{"formula": "oxygen vacancy with 2 incorporated fluorine atoms near the interface of amorphous HfO2 on amorphous InGaZn4O7", "case": "d_int = 0.9 Å (in a-InGaZn4O7, from interface #2)", "xc": "r²SCAN", "remark": "one site in one model; not checked against measurements", "reaction energy for defect passivation using F2 molecules as source or sink of atoms, Fermi level at the middle of the amorphous InGaZn4O7 band gap (exothermic negative) [eV]": -7.88, "passivation reaction energy (negative if exothermic) from 2 HF, releasing H2, Fermi level at mid-gap of amorphous InGaZn4O7 [eV]": -2.24}
{"formula": "Si dangling bond (backed by two Si and one Ge) with added F near the interface of HfO2/SiO2 on Si0.75Ge0.25(001) strained to Si", "case": "0.5 Å beneath interface 1 in Si0.75Ge0.25, upper (001) Si0.75Ge0.25–SiO2 interface", "xc": "HSE06", "remark": "one site in one model; the site was built around H, so may be tight; a lower structure may be missing; not checked against measurements", "ΔE_rxn for passivation at E_F = (E_C + E_V)/2 of Si0.75Ge0.25 (molecular F2 reservoir, negative = exothermic) [eV]": -4.91, "passivation reaction energy (negative if exothermic) from HF, releasing 1/2 H2 (Fermi level at mid-gap of Si0.75Ge0.25) [eV]": -2.01}
{"formula": "Sn_Ga + F near the interface of amorphous Al2O3 on amorphous InGaZnO4", "case": "d_int = 0.6 Å (in a-InGaZnO4, from interface #1)", "xc": "HISS", "remark": "one site in one model; not checked against measurements", "reaction energy for defect passivation using F2 molecules as source or sink of atoms, Fermi level at the middle of the amorphous InGaZnO4 band gap (exothermic negative) [eV]": -0.53, "energy change on passivation from HF, evolving 1/2 H2, with the Fermi level at midgap of amorphous InGaZnO4 (exothermic < 0) [eV]": 2.51}
{"formula": "oxygen vacancy with 2 incorporated fluorine atoms near the interface of amorphous HfO2 on amorphous InGa3Zn2O8", "case": "d_int = 0.7 Å (in a-InGa3Zn2O8, from interface #1)", "xc": "r²SCAN", "remark": "one site in one model; a nearby site is lower; a lower state of another sort isn't counted; a lower structure may be missing; not checked against measurements", "reaction energy for defect passivation using F2 molecules as source or sink of atoms, Fermi level at the middle of the amorphous InGa3Zn2O8 band gap (exothermic negative) [eV]": -5.22, "passivation reaction energy (negative if exothermic) from 2 HF, releasing H2, Fermi level at mid-gap of amorphous InGa3Zn2O8 [eV]": 0.41}
{"formula": "Si dangling bond (backed by three O) with added F near the interface of nitrided SiO2 on Si(001)", "case": "d_int = 5.9 Å (in a-SiO2, from interface #1)", "xc": "HISS", "remark": "one site in one model; the site was built around H, so may be tight; a lower structure may be missing; not checked against measurements", "energy of the passivation reaction with respect to free F2 molecules, for a Fermi level at the center of the Si bandgap (negative values exothermic) [eV]": -6.18, "ΔE_pass (from HF, 1/2 H2 released, E_F at Si midgap, negative if exothermic) [eV]": -3.14}
{"formula": "oxygen vacancy with 2 incorporated fluorine atoms near the interface of amorphous HfO2 on amorphous InGaZnO4", "case": "d_int = 6.3 Å (in a-InGaZnO4, from interface #1)", "xc": "r²SCAN", "remark": "one site in one model; a nearby site is lower; a lower state of another sort isn't counted; a lower structure may be missing; not checked against measurements", "reaction energy for defect passivation using F2 molecules as source or sink of atoms, Fermi level at the middle of the amorphous InGaZnO4 band gap (exothermic negative) [eV]": -6.01, "passivation reaction energy (negative if exothermic) from 2 HF, releasing H2, Fermi level at mid-gap of amorphous InGaZnO4 [eV]": -0.38}
{"formula": "V_O with added F near the a-Al2O3/a-In3GaZn2O8 interface", "case": "d_int = 0.4 Å (in a-Al2O3, from interface #2)", "xc": "r²SCAN", "remark": "one site in one model; a nearby site is lower; a lower state of another sort isn't counted; includes a wider rearrangement of the stack; a lower structure may be missing; not checked against measurements", "reaction energy for defect passivation using F2 molecules as source or sink of atoms, Fermi level at the middle of the amorphous In3GaZn2O8 band gap (exothermic negative) [eV]": -3.87, "energy change on passivation from HF, evolving 1/2 H2, with the Fermi level at midgap of amorphous In3GaZn2O8 (exothermic < 0) [eV]": -1.05}
{"formula": "V_O with added F near the a-Al2O3/a-InGaZn4O7 interface", "case": "d_int = 0.4 Å (in a-Al2O3, from interface #2)", "xc": "r²SCAN", "remark": "one site in one model; a nearby site is lower; a lower state of another sort isn't counted; includes a wider rearrangement of the stack; an unsure charge correction; a lower structure may be missing; not checked against measurements", "reaction energy for defect passivation using F2 molecules as source or sink of atoms, Fermi level at the middle of the amorphous InGaZn4O7 band gap (exothermic negative) [eV]": -3.93, "energy change on passivation from HF, evolving 1/2 H2, with the Fermi level at midgap of amorphous InGaZn4O7 (exothermic < 0) [eV]": -1.11}
{"formula": "O vacancy with added F near the amorphous SiO2/amorphous InGaZnO4 interface (model 2)", "case": "d_int = 2.1 Å (in a-InGaZnO4, from interface #2)", "xc": "r²SCAN", "remark": "one site in one model; a lower structure may be missing; not checked against measurements", "reaction energy for defect passivation using F2 molecules as source or sink of atoms, Fermi level at the middle of the amorphous InGaZnO4 band gap (exothermic negative) [eV]": -3.00, "energy change on passivation from HF, evolving 1/2 H2, with the Fermi level at midgap of amorphous InGaZnO4 (exothermic < 0) [eV]": -0.18}
{"formula": "Se vacancy with added 2 F near the interface of amorphous HfO2 on monolayer WSe2", "case": "interface 1, 1.6 Å deep in the monolayer WSe2", "xc": "HSE06+D3(BJ)", "remark": "one site in one model; not checked against measurements", "passivation reaction energy (negative if exothermic) exchanging atoms with F2 molecules (Fermi level at mid-gap of monolayer WSe2) [eV]": -7.77, "passivation reaction energy (negative if exothermic) from 2 HF, releasing H2 (Fermi level at mid-gap of monolayer WSe2) [eV]": -1.96}
{"formula": "Si dangling bond (backed by two N and one O) with added F near the interface of Si4O5N2 on Si(001)", "case": "d_int = 1.9 Å (in a-Si4O5N2, from interface #1)", "xc": "HSE06", "remark": "one site in one model; the site was built around H, so may be tight; a lower structure may be missing; not checked against measurements", "energy of the passivation reaction with respect to free F2 molecules, for a Fermi level at the center of the Si bandgap (negative values exothermic) [eV]": -5.34, "ΔE_pass (from HF, 1/2 H2 released, E_F at Si midgap, negative if exothermic) [eV]": -2.43}
{"formula": "C dangling bond with three Si neighbors and an added F atom near the polar 4H-SiC/SiO2 interface", "case": "4H-SiC(000-1) C-face/SiO2, interface no. 2, 0.9 Å on the semiconductor side", "xc": "HISS", "remark": "one site in one model; the site was built around H, so may be tight; a lower structure may be missing; not checked against measurements", "passivation reaction energy referenced to F2 molecules, with the Fermi level at midgap of 4H-SiC (negative = exothermic) [eV]": -2.91, "passivation reaction energy (negative if exothermic) from HF, releasing 1/2 H2 (Fermi level at mid-gap of 4H-SiC) [eV]": 0.13}
{"formula": "V_O with added F near the a-HfO2/a-In2O3 interface", "case": "d_int = 2.0 Å (in a-HfO2, from interface #1)", "xc": "HSE06", "remark": "one site in one model; a lower structure may be missing; not checked against measurements", "reaction energy for defect passivation using F2 molecules as source or sink of atoms, Fermi level at the middle of the amorphous In2O3 band gap (exothermic negative) [eV]": -2.94, "energy change on passivation from HF, evolving 1/2 H2, with the Fermi level at midgap of amorphous In2O3 (exothermic < 0) [eV]": -0.03}
{"formula": "an O vacancy with added F near the interface of amorphous Al2O3 on bixbyite In2O3(001)", "case": "0.1 Å into the amorphous Al2O3 from interface 1", "xc": "HISS", "remark": "one site in one model; a nearby site is lower; a lower state of another sort isn't counted; a lower structure may be missing; not checked against measurements", "passivation energy E_pass relative to F2 molecules at E_F = E_VBM + E_g/2 of bixbyite In2O3 (< 0 if exothermic) [eV]": -3.59, "passivation reaction energy (negative if exothermic) from HF, releasing 1/2 H2 (Fermi level at mid-gap of bixbyite In2O3) [eV]": -0.55}
{"formula": "Si dangling bond (backed by two Si and one O) with added F near the interface of HfO2/SiO2 on Si(001)", "case": "0.6 Å deep in Si, interface 1, top SiO2/Si(001) interface", "xc": "HISS", "remark": "one site in one model; the site was built around H, so may be tight; a lower structure may be missing; not checked against measurements", "energy of the passivation reaction with respect to free F2 molecules, for a Fermi level at the center of the Si bandgap (negative values exothermic) [eV]": -5.44, "ΔE_pass (from HF, 1/2 H2 released, E_F at Si midgap, negative if exothermic) [eV]": -2.40}
{"formula": "As dangling bond (backed by one As, one Ga and one In) with added F near the interface of Al2O3 on As-terminated In0.5Ga0.5As(001)", "case": "interface 2: In0.5Ga0.5As(001)/Al2O3, lower In0.5Ga0.5As face, As termination, 1.3 Å into In0.5Ga0.5As", "xc": "HSE06", "remark": "one site in one model; the site was built around H, so may be tight; a lower structure may be missing; the passivant doesn't stay bonded at the defect; the defect moves or rebonds away from this site; not checked against measurements", "ΔE_rxn for passivation at E_F = (E_C + E_V)/2 of In0.5Ga0.5As (molecular F2 reservoir, negative = exothermic) [eV]": -3.22, "passivation reaction energy (negative if exothermic) from HF, releasing 1/2 H2 (Fermi level at mid-gap of In0.5Ga0.5As) [eV]": -0.31}